gaseous TiCl(OMe)2, name: chlorodimethoxotitanium by G0W0@ωB97X-D3(BJ)//ωB97X-D3(BJ) (remark: not checked against measurements) -> electron binding energy of occupied level 13, numbered downward from the highest with degenerate levels taken together 23.5 eV, electron binding energy of occupied level 14, numbered downward from the highest with degenerate levels taken together 30.6 eV
amorphous-phase ZnSnO3, reaction Zn-O + H2 → Zn-H + H-O of one molecule with one Zn-O bond, one representative 2.07 Å bond forming angles of 80°, 109° and 125° at O, with 4 O ligands on the attacked Zn and 3 Zn and 1 Sn on the leaving O by r2SCAN+rVV10 (remark: a learned potential made the glass; other bonds change too; reducing the cations instead may be far more favourable; the energy may include a settling of the glass; a higher saddle may lie on the way) -> zero-point energy correction to the transition-state energy relative to the free gas and the empty glass 0.12 eV
corundum (alumina), vanadium incorporated on the aluminum sublattice, charge 0, spin 1, about C3 symmetry, nucleus: V with 6 O at 1.94 to 2.03 Å, part of the defect and with the most spin by HSE (remark: transition-metal guests' couplings missed their lab check; the orbital term is left out, and may be large) -> smallest-magnitude principal value of the ⁵¹V hyperfine tensor -92.9 MHz, A(⁵¹V) principal value (second largest in magnitude) -92.9 MHz, A(⁵¹V) principal value (largest in magnitude) -197 MHz, core-polarization contribution to the isotropic ⁵¹V hyperfine coupling constant -234 MHz
scission of the B–O bond in the borosilicate glass model cluster BF2-OSi(OH)3 by aqueous H2F3⁻, 3 extra explicit H2O, [etchant] = 1 M, associative pathway by ωB97M-V/C-PCM//B3LYP-D4 (remark: this method missed its lab check; in ωB97M-V/SMD it lies below a neighboring minimum, so is no barrier from that side) -> relative Gibbs energy of TS2 (hydrogen transfer, 25 °C, separated reactants as zero) -18.4 kJ mol⁻¹
In-doped diamond (Fd-3m) with [In] = 2.8×10²¹ cm⁻³ (1.56 at.% on C sites), non-SOC calculation, ordered array of neutral impurities, host at its undoped r2SCAN lattice constants by LAK on r2SCAN geometries (remark: not checked against measurements; the valence band edge is ill-defined) -> doping-induced energy shift of the lowest VBM sublevel, majority spin -0.780 eV, spectral weight, lowest split VBM level (majority spin) 55 %, ΔE on doping, 2nd-lowest split VBM level (majority spin) 1.077 eV, majority-spin spectral weight of the second-lowest level of the split valence band edge 39 %
gas-phase dissociative ionization e⁻ + Al(NMe2)3 → Al(NMe2)2 + NMe2⁺ (rearranged) + 2 e⁻ by PBE0-D3(BJ)//ωB97X-D3(BJ) (remark: not checked against measurements) -> minimum energy thermochemically required for the reaction at 0 K 9.63 eV
baddeleyite (zirconia), complex of niobium incorporated on the zirconium sublattice and nitrogen incorporated on the oxygen sublattice, charge +1, spin 1/2, on the O site with 3 Zr at a mean 2.09 Å, about C1 symmetry, nucleus: Zr with 6 O at 2.03 to 2.27 Å and 1 N at 2.25 Å, 2.25 Å from the atom with the most spin by DD-PBE0 on HSE06 geometries (remark: hardly checked against measurements for such a metal; this charge is never the stable one; the isotropic part is numerically unsure by about 3 MHz; the isotropic part lacks core polarization) -> ⁹¹Zr isotropic hyperfine coupling constant 8.23 MHz
clean rutile SnO2(110) slab, ordered monolayer of the phosphonic acid C2H7O3P (R-PO(OH)2 → RPO3H* + H*, R = ethyl, H* on a surface anion), molecular coverage 3.11 nm⁻², 2 per periodic cell by r2SCAN+rVV10 on rev-vdW-DF2 geometries (remark: this kind of calculation missed its lab check; sensitive to the slab's thickness; such changes were mostly too negative; a proton has passed between the heads, so the equation gives their average form) -> work function shift relative to the uncoated surface, from the vacuum potential step in the absence of band bending -1.60 eV
reaction AlCl3* → AlCl2* + Cl* on Al/Ni-terminated NiAl(110) precovered with 3.7 (Cp) per nm², A = 1.64 nm² by rev-vdW-DF2 (remark: this method missed its lab check on clean surfaces' barriers; the saddle has no imaginary mode on a rigid slab; any barrier to entering the layer is left out) -> transition-state energy relative to the gas-phase reactant -0.01 eV
HfZrO4 (space group Pc), La on Zr's site next to W on Hf's site, polar orthorhombic phase, Hf and Zr in alternate (001) planes, charge -3, spin 1, about C1 symmetry, nucleus: O with 1 Hf at 2.06 Å, 1 W at 2.11 Å, 1 Zr at 2.12 Å and 1 La at 2.65 Å, 2.11 Å from the atom with the most spin by PBEsol on HSE06 geometries -> ¹⁷O A_iso 1.62 MHz, anisotropic ¹⁷O hyperfine coupling constant b (A∥ = a + 2b) 2.51 MHz, ¹⁷O nuclear quadrupole coupling e²Qq/h -2.41 MHz, Voronoi spin population of the atom 0.086 electrons
GeH4 adsorbed on Si(111), with one CH3 on each top Si atom, coverage 0.87 per nm², intact by HSE06-D3//r2SCAN+rVV10 (remark: not checked against measurements) -> binding energy to the surface (negative if bound) -0.19 eV
gaseous P(OH)2, name: dihydroxophosphorus by binary-encounter-Bethe (BEB) theory on G0W0 levels//ωB97X-D3(BJ) (remark: not checked against measurements) -> ⟨σ_ion v⟩ for Maxwellian electrons at kT_e = 2 eV 3.4e-16 m³/s, ⟨σ_ion v⟩ for Maxwellian electrons at kT_e = 3 eV 2e-15 m³/s, ⟨σ_ion v⟩ for Maxwellian electrons at kT_e = 5 eV 1.1e-14 m³/s, ⟨σ_ion v⟩ for Maxwellian electrons at kT_e = 10 eV 5.1e-14 m³/s
aqueous reaction in which the HO2⁻ anion oxidizes the silicon–germanium bond of the SiGe model cluster Si(OH)3-Ge(GeH3)3, 3 additional explicit water molecules, 1 M etchant, stepwise oxidation by ωB97M-V/SMD//B3LYP-D4 (remark: this method missed its lab check) -> electronic energy of the first transition state (Si-O bond formation) relative to the separated reactants -55.2 kJ mol⁻¹, Eel(adduct intermediate) − Eel(separated reactants) -80.0 kJ mol⁻¹, TS2 electronic energy relative to separated reactants (Ge-O forms, Si-Ge breaks, O-O breaks, H transfer) -60.8 kJ mol⁻¹, electronic energy of the post-reaction complex with respect to the separated reactants -535.0 kJ mol⁻¹
hydroxylated HfO2 (monoclinic) (-111), 2.3 terminal + 2.3 bridging OH/nm^2, reaction O-H* + Cu(hfac)(vtms) → O-Cu(vtms)* + Hhfac (first ligand exchange; vtms = vinyltrimethylsilane), surface supercell of 1.31 nm² by rev-vdW-DF2//r2SCAN+rVV10 (remark: r2SCAN+rVV10 missed its lab check on barriers; a higher saddle may lie on the way; a lower path may exist; other bonds change too) -> activation energy with respect to the adsorbed reactant 1.77 eV
(OH + H)/AlN(10-10) at full coverage (one OH atop each surface Al, one H atop each surface N), band of the symmetric Si-C stretch of CH3 bonded to Si (one mode per cell) at the reacting site after the step O-H* + SiMe3(NMe2) → O-SiMe3* + HNMe2, simulation cell of 0.9 nm² by rev-vdW-DF2 (remark: not checked against measurements; the product may have lower forms) -> IR intensity per cell with the field normal to the surface 0.2 km/mol
wurtzite gallium nitride (space group P6_3mc), complex of calcium incorporated on the gallium sublattice and arsenic incorporated on the nitrogen sublattice, charge +2, spin 1/2, about C1 symmetry, nucleus: As with 1 N at 1.88 Å and 2 Ga at 2.36 to 2.38 Å, part of the defect and with the most spin by r2SCAN on HSE06 geometries -> ⁷⁵As nuclear quadrupole coupling constant -213 MHz, Voronoi spin population of the atom 0.398 electrons
TaB2 (space group P6/mmm), Li migration by the vacancy mechanism, on Ta's site, paired with a vacancy of Ta by optB86b-vdW on r2SCAN geometries (remark: not checked against measurements; activation energies built on it missed their lab check) -> Em in the (001) plane 6.00 eV, upper bound on the migration barrier for three-dimensional diffusion 8.53 eV, highest saddle-point energy for solute jumps, relative to the most stable solute–vacancy pair 2.04 eV
zinc blende indium phosphide, complex of a vacant phosphorus site and cadmium incorporated on the indium sublattice, charge +2, atom: In with 3 P at 2.49 to 2.50 Å, 3.1 Å from the defect by PBEsol ΔSCF on r2SCAN geometries (remark: such values missed their lab check, which had only other elements; one k-point can split like atoms by about 0.3 eV) -> In 3d BE shift vs. pristine crystal 0.95 eV
a-InGaZnO (In:Ga:Zn = 3:2:1), Zn atom (bonded to 4 O; to 5 O without the defect; 2.45 Å from the defect) at an O vacancy holding one H (charge +1; as H on metal; the missing O was bonded to 1 Ga and 3 Zn; nearest metals Ga at 1.8 Å, Zn at 2.1 Å, Zn at 2.4 Å, Zn at 2.5 Å and In at 3.2 Å) by r²SCAN (remark: not checked against measurements; a learned potential made the glass; without the cell's charged background, about 0.2 eV higher per unit of positive charge; with the core hole its sign may differ) -> Zn 1s XPS binding energy shift (initial-state approximation) referenced to the mean of all Zn sites in the defect-free film 0.13 eV, initial-state ΔBE(Zn 1s) vs. the same atom without the defect 0.43 eV
(30-32)[1-210] symmetric tilt grain boundary of hcp Hf by r2SCAN + Landauer transport (remark: this method missed its lab check) -> ASR (area-specific resistance) 2.81 fΩ m², mean electron reflection probability 59.1 %, G/A (Landauer) 0.2107 ×10¹⁵ S/m²
amorphous ternary oxide containing indium and gallium in a mole ratio of 1 to 2, O atom (bonded to 1 In and 2 Ga; 3.28 Å from the defect) at an O vacancy holding one H (charge +1; as H on metal; the missing O was bonded to 1 In and 3 Ga; nearest metals Ga at 1.9 Å, Ga at 1.9 Å, Ga at 2.2 Å, In at 2.3 Å and Ga at 3.4 Å) by LAK on r2SCAN geometries (remark: such values missed their lab check; a learned potential made the glass) -> nuclear quadrupole coupling constant C_Q of ¹⁷O 5.00 MHz
monoclinic (P21/c) Hf0.5Zr0.5O2 with La on 12.5% of the cation sites and Mo on 6.25% of the cation sites, stress-free, one quasi-random Hf13Zr13La4Mo2O64 cell by r2SCAN+rVV10 (remark: not checked against measurements; the monoclinic phase is strongly distorted) -> average ion-clamped dielectric constant ε∞ 4.86
a bilayer of boron phosphide on WSSe (S-W-Se from the bottom) in AbA Ac stacking, sites lettered from the bottom, anions in capitals, strained to a common lattice by HSE06-D3(BJ) on r2SCAN+rVV10 geometries (remark: not checked against measurements) -> dipole potential step (upper vacuum relative to lower vacuum) 791.3 mV
adsorbate-free Ta (110) facet, surface Ta atom (bonded to 10 Ta, and to 2 F of the adsorbate; level with the adsorbate-free surface's top heavy atom) beside reacted WF6 (split into F4W (on Ta) and 2 × F (on Ta)), adsorbed at an areal density of 0.81/nm² by RPBE ΔSCF on r2SCAN+rVV10 geometries (remark: its lab check passed, but had no case like this; other products may be lower) -> Ta 4f7/2 binding energy (referenced to the Fermi level, calibrated to one measured line) 22.39 eV, Ta 4f7/2 relative binding energy (substrate line set to zero) 0.83 eV
α-cristobalite SiO2(101) slab bearing 4.9 single silanols (≡Si-OH) per square nanometer of surface, band of the Si-O stretch of O bonded to C and Si (mixed with the symmetric Si-C stretch of CH3 bonded to Si; one mode per cell) at the reacting site after the step O-H* + SiMe3(OEt) → O-SiMe2(OEt)* + CH4, simulation cell of 1.6 nm² by rev-vdW-DF2 (remark: not checked against measurements; the product may have lower forms) -> IR intensity per cell with the field normal to the surface 12 km/mol
beta-Ga2O3 (space group C2/m), Ta on Ga's site, charge +1, spin 1/2, on the Ga site with 6 O at a mean 2.00 Å, about Cs symmetry by PBEsol on HSE06 geometries (remark: sensitive to the k-mesh) -> total gallium spin population 0.19 electrons, total oxygen spin population 0.35 electrons, total tantalum spin population 0.47 electrons
clean GaAs(110) surface with an adsorbed Nb_5 cluster, lowest-lying isomer found, unreacted with the support by GGA-PBEsol (remark: the same calculation in r2SCAN+rVV10 missed its lab check; an atom lies within the surface; rests on an intact structure that is metastable against reacting with the surface) -> island binding energy per atom with respect to well-separated adatoms (> 0 if bound) 1.27 eV, E_form per atom (vs. bulk metal) 1.26 eV, energy to split into supported clusters of 3 and 2 atoms 1.10 eV
amorphous ternary oxide containing indium and zinc in a mole ratio of 5 to 1, O atom (bonded to 4 In; 3.80 Å from the defect) at interstitial H (charge +1; as a hydroxyl; nearest metals Zn at 2.4 Å, In at 2.7 Å, In at 2.8 Å, In at 3.0 Å and In at 3.5 Å) by r²SCAN (remark: such values missed their lab check; a learned potential made the glass) -> nuclear quadrupole coupling constant C_Q of ¹⁷O 2.73 MHz, asymmetry ηQ of the quadrupole coupling tensor 0.18
Cl atom transfer from adsorbed Al(CH2CHCH2)Cl to the Al-terminated Ni2Al3(10-11) surface, leaving Al(CH2CHCH2)* by rev-vdW-DF2 (remark: this method missed its lab check) -> forward barrier Ea,fwd, referenced to the adsorbed reactant 0.20 eV
3R-molybdenum disulfide (space group R3m), gold incorporated on the molybdenum sublattice by DD-RSH-CAM (remark: a charge may not be stable) -> E_ZPL (hole capture, initial charge -2) 1.11 eV, relaxation energy for hole capture in charge state -2 0.05 eV, luminescence band maximum for radiative capture of a hole by the defect with charge -2 1.06 eV, 300 K emission peak width (FWHM) for capture of a VBM hole by the -2 charge state 0.12 eV
amorphous ternary oxide containing gallium and zinc in a mole ratio of 1 to 1, O atom (bonded to 2 Ga and 1 Zn; to 2 Ga and 2 Zn without the defect; 2.86 Å from the defect) at an O vacancy holding two H (charge 0; as two H on metals; the missing O was bonded to 2 Ga and 1 Zn; nearest metals Ga at 1.7 Å, Ga at 2.9 Å, Ga at 3.1 Å, Zn at 3.6 Å and Ga at 3.7 Å) by LAK on r2SCAN geometries (remark: such values missed their lab check; a learned potential made the glass; includes a lasting rearrangement of the glass) -> nuclear quadrupole coupling constant C_Q of ¹⁷O -2.63 MHz
aqueous-phase reaction of NH2O⁻ with SiH(SiH3)F-SiH3 (Si cluster model) that breaks the Si-Si bond, 3 extra explicit H2O, [etchant] = 1 M, associative pathway by DLPNO-CCSD(T)/CBS//B3LYP-D4 plus ωB97M-V/SMD solvation (remark: this method missed its lab check; in ωB97M-V/SMD it lies below a neighboring minimum, so is no barrier from that side) -> Gibbs free energy change at 25 °C from the separated reactants to transition state 4 (H-transfer step) 23.8 kJ mol⁻¹